{"formula": "beta-Ga2O3", "case": "oxygen vacancies, 4-fold coordinated O site, charge state 0, defect density 1e20 cm^-3", "xc": "PBEsol (partly with r²SCAN force constants) + T-matrix and Boltzmann transport", "remark": "the same calculation in r2SCAN missed its lab check; the longest shear waves are probably too slow; a lower structure may have been missed; this charge state may not be the stable one", "average inverse phonon lifetime due to defects at 1 THz [ns⁻¹]": 0.86}
{"formula": "wurtzite ZnO", "sg": "P6_3mc", "case": "Cd at the Zn position, with 1 × 10²⁰ cm⁻³ of charge-neutral defects", "xc": "r²SCAN + T-matrix and Boltzmann transport", "remark": "this method missed its lab check", "average inverse phonon lifetime due to defects at 1.5 THz [ns⁻¹]": 5.8, "average inverse phonon lifetime due to defects at 2 THz [ns⁻¹]": 75, "average inverse phonon lifetime due to defects at 3 THz [ns⁻¹]": 33, "average inverse phonon lifetime due to defects at 4 THz [ns⁻¹]": 26}
{"formula": "4H-SiC", "sg": "P6_3mc", "case": "Sc at the Si position, polytype 4H, cubic (k) Si site, charge state -1, N_def = 1E20 cm^-3, carrier scattering of phonons omitted", "xc": "HSE06 (partly with r²SCAN force constants) + T-matrix and Boltzmann transport", "remark": "the same calculation in r2SCAN missed its lab check on dopants that give free carriers; the defect's scattering is probably a little low; from a small supercell, whose images affect the defect strongly", "average inverse phonon lifetime due to defects at 2 THz [ns⁻¹]": 0.31, "average inverse phonon lifetime due to defects at 3 THz [ns⁻¹]": 2.1, "average inverse phonon lifetime due to defects at 4 THz [ns⁻¹]": 13, "average inverse phonon lifetime due to defects at 6 THz [ns⁻¹]": 300, "average inverse phonon lifetime due to defects at 8 THz [ns⁻¹]": 100, "average inverse phonon lifetime due to defects at 12 THz [ns⁻¹]": 62}
{"formula": "zinc-blende GeSi", "sg": "F-43m", "case": "Ni on Ge's site, ordered model, neutral, 1e20 defects/cm³", "xc": "r²SCAN + T-matrix and Boltzmann transport", "remark": "this method missed its lab check; rough, as its electronic state depends on the k-points; the real, disordered material conducts heat much less well", "average inverse phonon lifetime due to defects at 0.5 THz [ns⁻¹]": 1.3, "average inverse phonon lifetime due to defects at 1 THz [ns⁻¹]": 170, "average inverse phonon lifetime due to defects at 1.5 THz [ns⁻¹]": 150, "average inverse phonon lifetime due to defects at 2 THz [ns⁻¹]": 130, "average inverse phonon lifetime due to defects at 3 THz [ns⁻¹]": 76, "average inverse phonon lifetime due to defects at 4 THz [ns⁻¹]": 91}
{"formula": "cubic BAs", "case": "F at the As position, q = -1, S = 1/2, F relaxed off-site, no electron-phonon scattering, defect density 1e20 cm⁻³", "xc": "r²SCAN + T-matrix and Boltzmann transport", "remark": "this method missed its lab check on dopants that give free carriers; leaves out scattering by the defect's spin or reorientation", "average inverse phonon lifetime due to defects at 1.5 THz [ns⁻¹]": 1.1, "average inverse phonon lifetime due to defects at 2 THz [ns⁻¹]": 3.7, "average inverse phonon lifetime due to defects at 3 THz [ns⁻¹]": 29, "average inverse phonon lifetime due to defects at 4 THz [ns⁻¹]": 140, "average inverse phonon lifetime due to defects at 6 THz [ns⁻¹]": 93, "average inverse phonon lifetime due to defects at 8 THz [ns⁻¹]": 84}
{"formula": "zinc blende InP", "case": "Pt at the In position, N_defect = 1e20 cm^-3, charge state -1, free-carrier scattering omitted", "xc": "HSE06 (partly with r²SCAN force constants) + T-matrix and Boltzmann transport", "remark": "the same calculation in r2SCAN missed its lab check on dopants that give free carriers; the defect's scattering is probably a little low; rough, as its electronic state depends on the k-points; the force constants are rough", "average inverse phonon lifetime due to defects at 0.5 THz [ns⁻¹]": 0.11, "average inverse phonon lifetime due to defects at 1 THz [ns⁻¹]": 4.8, "average inverse phonon lifetime due to defects at 1.5 THz [ns⁻¹]": 51, "average inverse phonon lifetime due to defects at 2 THz [ns⁻¹]": 53, "average inverse phonon lifetime due to defects at 3 THz [ns⁻¹]": 39}
{"formula": "diamond (C)", "case": "Zn interstitial, q = -1, 1 unpaired spin, defect density 1e20 cm⁻³, without phonon-carrier scattering", "xc": "r²SCAN + T-matrix and Boltzmann transport", "remark": "this method missed its lab check on dopants that give free carriers; leaves out scattering by the defect's spin or reorientation", "average inverse phonon lifetime due to defects at 4 THz [ns⁻¹]": 2.7, "average inverse phonon lifetime due to defects at 6 THz [ns⁻¹]": 67, "average inverse phonon lifetime due to defects at 8 THz [ns⁻¹]": 600, "average inverse phonon lifetime due to defects at 12 THz [ns⁻¹]": 88, "average inverse phonon lifetime due to defects at 16 THz [ns⁻¹]": 170, "average inverse phonon lifetime due to defects at 24 THz [ns⁻¹]": 160}
{"formula": "α-Al2O3", "sg": "R-3c", "case": "Er on Al's site, neutral, 1e20 defects/cm³", "xc": "PBEsol (partly with r²SCAN force constants) + T-matrix and Boltzmann transport", "remark": "the same calculation in r2SCAN missed its lab check", "average inverse phonon lifetime due to defects at 2 THz [ns⁻¹]": 7.1, "average inverse phonon lifetime due to defects at 3 THz [ns⁻¹]": 360, "average inverse phonon lifetime due to defects at 4 THz [ns⁻¹]": 280, "average inverse phonon lifetime due to defects at 6 THz [ns⁻¹]": 88, "average inverse phonon lifetime due to defects at 8 THz [ns⁻¹]": 110, "average inverse phonon lifetime due to defects at 12 THz [ns⁻¹]": 140}
{"formula": "ZnInGaO4", "sg": "R3m", "case": "Fe at the Zn position, modeled as ordered, net defect charge +2 e, 2S = 4, defects at 1 × 10²⁶ m⁻³, scattering by free carriers omitted", "xc": "r²SCAN + T-matrix and Boltzmann transport", "remark": "this method missed its lab check on dopants that give free carriers; the defect's scattering is probably a little low; leaves out scattering by the defect's spin or reorientation; the real, disordered material conducts heat much less well", "average inverse phonon lifetime due to defects at 0.5 THz [ns⁻¹]": 0.029, "average inverse phonon lifetime due to defects at 1 THz [ns⁻¹]": 0.39, "average inverse phonon lifetime due to defects at 1.5 THz [ns⁻¹]": 2.4, "average inverse phonon lifetime due to defects at 2 THz [ns⁻¹]": 33, "average inverse phonon lifetime due to defects at 3 THz [ns⁻¹]": 50, "average inverse phonon lifetime due to defects at 4 THz [ns⁻¹]": 48}
{"formula": "MgO", "sg": "Fm-3m", "case": "Sc on Mg's site, charge +1, no free-carrier scattering, 1e20 defects/cm³", "xc": "PBEsol (partly with r²SCAN force constants) + T-matrix and Boltzmann transport", "remark": "the same calculation in r2SCAN missed its lab check on dopants that give free carriers; the defect's scattering is probably a little low", "average inverse phonon lifetime due to defects at 2 THz [ns⁻¹]": 0.074, "average inverse phonon lifetime due to defects at 3 THz [ns⁻¹]": 0.28, "average inverse phonon lifetime due to defects at 4 THz [ns⁻¹]": 0.93, "average inverse phonon lifetime due to defects at 6 THz [ns⁻¹]": 20, "average inverse phonon lifetime due to defects at 8 THz [ns⁻¹]": 60, "average inverse phonon lifetime due to defects at 12 THz [ns⁻¹]": 120}
{"formula": "BN", "sg": "F-43m", "case": "interstitial As, charge +3, no free-carrier scattering, 1e20 defects/cm³", "xc": "PBEsol (partly with r²SCAN force constants) + T-matrix and Boltzmann transport", "remark": "the same calculation in r2SCAN missed its lab check on dopants that give free carriers; the defect's scattering is probably a little low", "average inverse phonon lifetime due to defects at 3 THz [ns⁻¹]": 2.5, "average inverse phonon lifetime due to defects at 4 THz [ns⁻¹]": 9.8, "average inverse phonon lifetime due to defects at 6 THz [ns⁻¹]": 120, "average inverse phonon lifetime due to defects at 8 THz [ns⁻¹]": 710, "average inverse phonon lifetime due to defects at 12 THz [ns⁻¹]": 350, "average inverse phonon lifetime due to defects at 16 THz [ns⁻¹]": 200}
{"formula": "bixbyite In2O3", "sg": "Ia-3", "case": "Cu at the In position, indium site of point symmetry S6, charge-neutral, total spin moment 2 μB per defect, defect density 1e20 cm⁻³", "xc": "PBEsol (partly with r²SCAN force constants) + T-matrix and Boltzmann transport", "remark": "the same calculation in r2SCAN missed its lab check; leaves out scattering by the defect's spin or reorientation", "average inverse phonon lifetime due to defects at 0.5 THz [ns⁻¹]": 0.013, "average inverse phonon lifetime due to defects at 1 THz [ns⁻¹]": 0.17, "average inverse phonon lifetime due to defects at 1.5 THz [ns⁻¹]": 0.77, "average inverse phonon lifetime due to defects at 2 THz [ns⁻¹]": 2.4, "average inverse phonon lifetime due to defects at 3 THz [ns⁻¹]": 25, "average inverse phonon lifetime due to defects at 4 THz [ns⁻¹]": 39}